With r2SCAN, we obtain for an O atom (bonded to 2 In and 2 Zn; 3.26 Å from the defect) at an O vacancy (charge 0; the missing O was bonded to 2 In and 2 Ga; nearest metals Ga at 1.7 Å, In at 1.8 Å, In at 2.4 Å, Ga at 2.5 Å and In at 3.3 Å) in low-density amorphous InGaZnO4 (5.53 g/cm³) (remark: such values missed their lab check; a learned potential made the glass) an electric quadrupole coupling constant C_Q of the O-17 nucleus of 2.86 MHz and a quadrupole asymmetry parameter η of 0.64.